Relaxed structures from a DFT study of the reaction GaCl(g) → GaCl* (adsorption of a growth species) on H-covered AlN(000-1)

They can include metastable forms and reference structures, such as a clean host or a free molecule. Learned potentials proposed many of the starting structures, and made any amorphous part.

A slab (Al48ClGaH27N51), relaxed in r2SCAN+rVV10 with the first 45 atoms held:
128
Lattice="10.7519 0 0 -5.3759 9.3114 0 0 0 25" pbc="T T F"
H 0.842 0.057 6
H 2.317 0.795 6
H 7.594 2.252 6
H 6.218 3.161 6
H 7.692 3.899 6
H 2.218 5.356 6
H 0.842 6.265 6
H 2.317 7.003 6
H -3.158 8.459 6
N 1.792 0 6.337
N 7.168 3.104 6.337
N 1.792 6.208 6.337
H 7.168 0 6.707
H -0.896 1.552 6.707
H 4.48 1.552 6.707
H 1.792 3.104 6.707
H -0.896 4.656 6.707
H 4.48 4.656 6.707
H -3.584 6.208 6.707
H -0.896 7.76 6.707
H 4.48 7.76 6.707
Al 1.792 0 8.287
Al 7.168 0 8.287
Al -0.896 1.552 8.287
Al 4.48 1.552 8.287
Al 1.792 3.104 8.287
Al 7.168 3.104 8.287
Al -0.896 4.656 8.287
Al 4.48 4.656 8.287
Al -3.584 6.208 8.287
Al 1.792 6.208 8.287
Al -0.896 7.76 8.287
Al 4.48 7.76 8.287
N 3.584 0 8.875
N 8.96 0 8.875
N 0.896 1.552 8.875
N 6.272 1.552 8.875
N -1.792 3.104 8.875
N 3.584 3.104 8.875
N 0.896 4.656 8.875
N 6.272 4.656 8.875
N -1.792 6.208 8.875
N 3.584 6.208 8.875
N -4.48 7.76 8.875
N 0.896 7.76 8.875
Al 8.96 0 10.749
Al 3.585 3.105 10.75
Al -1.793 6.207 10.75
Al 3.578 0 10.764
Al 0.9 1.546 10.765
Al 6.274 1.555 10.759
Al 8.957 3.104 10.759
Al 0.899 4.661 10.765
Al 6.273 4.654 10.76
Al 3.578 6.207 10.766
Al -4.477 7.765 10.766
Al 0.899 7.754 10.765
N 1.792 0.001 11.396
N 7.168 0.002 11.371
N 4.482 1.553 11.371
N 9.854 1.553 11.371
N 1.793 3.104 11.368
N 7.168 3.104 11.382
N -0.898 4.654 11.37
N 4.482 4.655 11.374
N 1.791 6.207 11.396
N 7.168 6.205 11.374
N -0.897 7.759 11.368
N 4.479 7.761 11.368
Al 4.481 1.546 13.246
Al -0.892 1.556 13.247
Al 1.78 3.103 13.245
Al -0.891 4.652 13.246
Al 4.486 7.748 13.246
Al -0.89 7.769 13.245
Al 1.786 9.31 13.247
Al 1.792 0 13.298
Al 7.166 3.108 13.264
Al 4.485 4.662 13.253
Al 1.793 6.208 13.298
Al 7.16 6.206 13.253
N 3.605 0.002 13.872
N 0.883 1.569 13.872
N 6.271 1.552 13.879
N -1.791 3.104 13.879
N 3.581 3.101 13.875
N 0.883 4.638 13.872
N 6.273 4.654 13.886
N -1.788 6.209 13.875
N 3.602 6.207 13.871
N 6.263 7.743 13.87
N 0.888 7.779 13.872
N 3.585 9.31 13.877
Al 3.576 3.108 15.738
Al -1.792 6.217 15.738
Al 3.591 9.299 15.739
Al 0.93 1.495 15.767
Al 6.291 1.58 15.751
Al 8.926 3.101 15.751
Al 6.286 4.631 15.779
Al 0.93 4.712 15.767
Al 3.52 6.204 15.77
Al 0.929 7.702 15.767
Al -4.445 7.813 15.769
Al -1.858 9.31 15.767
N 1.793 0.002 16.288
N 7.17 0.002 16.33
N 4.485 1.556 16.335
N 9.853 1.551 16.33
N 1.785 3.103 16.335
N -0.901 4.653 16.335
N 4.473 4.651 16.317
N -3.576 6.211 16.317
N 1.79 6.208 16.288
N -0.892 7.765 16.335
N 4.484 7.753 16.336
N 7.17 3.1 16.383
H 4.52 4.663 17.342
H 7.141 6.178 17.342
H 7.189 0.002 17.354
H 9.843 1.535 17.354
H 4.463 1.56 17.359
H 1.802 3.107 17.357
H -0.894 4.673 17.359
H 4.487 7.747 17.359
H -0.904 7.752 17.358
Ga 7.336 2.823 18.463
Cl 6.198 4.784 19.124

A slab (Al48ClGaH27N51), relaxed in r2SCAN+rVV10 with the first 45 atoms held:
128
Lattice="10.7519 0 0 -5.3759 9.3114 0 0 0 25" pbc="T T F"
H 0.842 0.057 6
H 2.317 0.795 6
H 7.594 2.252 6
H 6.218 3.161 6
H 7.692 3.899 6
H 2.218 5.356 6
H 0.842 6.265 6
H 2.317 7.003 6
H -3.158 8.459 6
N 1.792 0 6.337
N 7.168 3.104 6.337
N 1.792 6.208 6.337
H 7.168 0 6.707
H -0.896 1.552 6.707
H 4.48 1.552 6.707
H 1.792 3.104 6.707
H -0.896 4.656 6.707
H 4.48 4.656 6.707
H -3.584 6.208 6.707
H -0.896 7.76 6.707
H 4.48 7.76 6.707
Al 1.792 0 8.287
Al 7.168 0 8.287
Al -0.896 1.552 8.287
Al 4.48 1.552 8.287
Al 1.792 3.104 8.287
Al 7.168 3.104 8.287
Al -0.896 4.656 8.287
Al 4.48 4.656 8.287
Al -3.584 6.208 8.287
Al 1.792 6.208 8.287
Al -0.896 7.76 8.287
Al 4.48 7.76 8.287
N 3.584 0 8.875
N 8.96 0 8.875
N 0.896 1.552 8.875
N 6.272 1.552 8.875
N -1.792 3.104 8.875
N 3.584 3.104 8.875
N 0.896 4.656 8.875
N 6.272 4.656 8.875
N -1.792 6.208 8.875
N 3.584 6.208 8.875
N -4.48 7.76 8.875
N 0.896 7.76 8.875
Al 3.584 3.104 10.749
Al -1.792 6.207 10.749
Al 3.578 0 10.765
Al 8.96 0 10.75
Al 0.9 1.546 10.766
Al 6.273 1.554 10.759
Al 8.957 3.104 10.759
Al 0.9 4.661 10.766
Al 6.273 4.653 10.759
Al 3.577 6.208 10.765
Al -4.477 7.765 10.765
Al 0.899 7.754 10.766
N 1.792 0 11.397
N 7.167 0.002 11.372
N -0.897 1.554 11.372
N 4.482 1.553 11.372
N 1.794 3.104 11.37
N 7.168 3.104 11.381
N -0.898 4.655 11.372
N 4.482 4.655 11.371
N -3.584 6.206 11.371
N 1.792 6.207 11.396
N -0.897 7.758 11.37
N 4.48 7.76 11.367
Al 4.483 1.546 13.248
Al -0.891 1.557 13.25
Al 1.78 3.102 13.247
Al -0.893 4.65 13.248
Al 4.481 4.662 13.247
Al 7.162 6.21 13.247
Al 4.486 7.749 13.245
Al -0.888 7.769 13.247
Al 1.793 0.001 13.3
Al 7.168 3.104 13.262
Al 1.791 6.208 13.299
Al 1.785 9.31 13.25
N 3.606 0.003 13.873
N 0.886 1.568 13.873
N 6.271 1.554 13.881
N -1.793 3.106 13.881
N 3.583 3.103 13.879
N 0.883 4.638 13.873
N 6.271 4.657 13.875
N -1.791 6.208 13.88
N 3.604 6.205 13.873
N 6.264 7.741 13.873
N 0.887 7.776 13.873
N 3.586 9.309 13.868
Al 3.576 3.104 15.742
Al 6.287 4.63 15.747
Al -1.788 6.215 15.742
Al 3.586 9.307 15.733
Al 0.926 1.493 15.773
Al 6.299 1.576 15.761
Al 8.925 3.092 15.761
Al 0.929 4.709 15.767
Al 3.517 6.212 15.77
Al 0.932 7.704 15.773
Al -4.45 7.82 15.77
Al -1.855 9.309 15.767
N 1.797 0 16.289
N -0.895 1.549 16.316
N 4.487 1.556 16.34
N 1.788 3.102 16.338
N -0.903 4.651 16.339
N 4.481 4.654 16.328
N -3.584 6.206 16.328
N 1.79 6.203 16.289
N -0.893 7.762 16.338
N 4.481 7.757 16.333
N 1.793 9.309 16.315
N 7.166 3.108 16.38
H 7.23 0.043 17.339
H 9.787 1.519 17.34
H 4.465 1.547 17.363
H 1.795 3.102 17.361
H -0.884 4.666 17.363
H 4.492 4.657 17.352
H 7.161 6.199 17.353
H -0.895 7.756 17.36
H 4.464 7.788 17.356
Ga 6.996 3.398 18.461
Cl 8.122 1.445 19.146

A slab (Al48ClGaH27N51), relaxed in r2SCAN+rVV10 with the first 45 atoms held:
128
Lattice="10.7519 0 0 -5.3759 9.3114 0 0 0 25" pbc="T T F"
H 0.842 0.057 6
H 2.317 0.795 6
H 7.594 2.252 6
H 6.218 3.161 6
H 7.692 3.899 6
H 2.218 5.356 6
H 0.842 6.265 6
H 2.317 7.003 6
H -3.158 8.459 6
N 1.792 0 6.337
N 7.168 3.104 6.337
N 1.792 6.208 6.337
H 7.168 0 6.707
H -0.896 1.552 6.707
H 4.48 1.552 6.707
H 1.792 3.104 6.707
H -0.896 4.656 6.707
H 4.48 4.656 6.707
H -3.584 6.208 6.707
H -0.896 7.76 6.707
H 4.48 7.76 6.707
Al 1.792 0 8.287
Al 7.168 0 8.287
Al -0.896 1.552 8.287
Al 4.48 1.552 8.287
Al 1.792 3.104 8.287
Al 7.168 3.104 8.287
Al -0.896 4.656 8.287
Al 4.48 4.656 8.287
Al -3.584 6.208 8.287
Al 1.792 6.208 8.287
Al -0.896 7.76 8.287
Al 4.48 7.76 8.287
N 3.584 0 8.875
N 8.96 0 8.875
N 0.896 1.552 8.875
N 6.272 1.552 8.875
N -1.792 3.104 8.875
N 3.584 3.104 8.875
N 0.896 4.656 8.875
N 6.272 4.656 8.875
N -1.792 6.208 8.875
N 3.584 6.208 8.875
N -4.48 7.76 8.875
N 0.896 7.76 8.875
Al 3.584 3.104 10.749
Al -1.792 6.208 10.749
Al 3.578 0 10.765
Al 8.96 -0.001 10.75
Al 0.899 1.546 10.765
Al 6.275 1.558 10.765
Al 8.953 3.104 10.765
Al 0.897 4.658 10.759
Al 6.276 4.65 10.765
Al 3.581 6.208 10.759
Al -4.477 7.765 10.765
Al 0.897 7.757 10.759
N 1.792 0 11.396
N -0.896 1.552 11.367
N 4.479 1.553 11.37
N 1.792 3.106 11.371
N 7.168 3.104 11.396
N -0.894 4.657 11.371
N 4.478 4.657 11.372
N -3.582 6.207 11.37
N 1.792 6.208 11.381
N -0.894 7.758 11.372
N 4.478 7.757 11.372
N 1.791 9.309 11.372
Al 7.161 0.002 13.249
Al 4.487 1.542 13.247
Al -0.89 1.562 13.245
Al 1.786 3.101 13.247
Al -0.895 4.649 13.247
Al 4.483 4.662 13.248
Al 7.156 6.209 13.247
Al -0.892 7.765 13.248
Al 4.485 7.754 13.25
Al 1.792 -0.001 13.299
Al 7.167 3.104 13.299
Al 1.792 6.208 13.262
N 8.961 0.003 13.868
N 6.263 1.535 13.874
N 0.888 1.57 13.873
N -1.772 3.106 13.873
N 3.585 3.103 13.88
N 0.895 4.654 13.875
N 6.259 4.674 13.873
N -1.793 6.208 13.879
N 3.583 6.205 13.882
N 6.262 7.744 13.873
N 0.895 7.758 13.882
N -1.77 9.309 13.873
Al 8.963 0.004 15.732
Al 3.588 3.097 15.742
Al 0.911 4.682 15.747
Al -1.8 6.207 15.741
Al 3.521 0.002 15.767
Al 0.926 1.492 15.77
Al 6.308 1.607 15.773
Al 8.892 3.1 15.77
Al 6.305 4.603 15.767
Al 3.55 6.219 15.761
Al 0.923 7.735 15.76
Al -4.45 7.818 15.772
N 1.797 0.001 16.29
N 7.17 0.002 16.317
N 4.483 1.549 16.338
N -0.895 1.554 16.333
N 1.792 3.106 16.33
N 7.166 3.108 16.29
N -0.895 4.657 16.328
N 4.473 4.66 16.34
N 7.164 6.209 16.338
N -0.889 7.756 16.34
N 4.482 7.762 16.314
N 1.79 6.204 16.381
H 4.412 7.791 17.338
H 1.854 9.271 17.341
H 9.84 1.524 17.356
H 4.48 1.555 17.361
H 1.784 3.11 17.354
H 4.492 4.647 17.364
H -0.885 4.654 17.353
H -3.582 6.21 17.36
H -0.913 7.764 17.363
Ga 1.606 5.925 18.464
Cl 2.781 7.845 19.153
